Formula, Symmetry, Method, γ_surf [J m⁻²]
orthorhombic HfTi2N4 (130) surface, Cmcm, r2SCAN+rVV10, 1.94
cubic LiPt7 (331) surface, Fm-3m, r2SCAN, 1.94